Simulation summary

r2SCAN+rVV10 gives Bi2 Te4 Tl1 (space group R-3m) an average volume per atom of 33.9 Å^3/atom.